MnSO4 (space group Cmcm, #63) by r²SCAN+U → largest atomic magnetic moment 4.24 μ_B, magnetization 0.00 T, lowest energy among non-FM spin configurations, referenced to FM -4.8 meV per magnetic atom [measured: ordered moment 4.8 μB (orthorhombic, for Mn, 4.2 K)]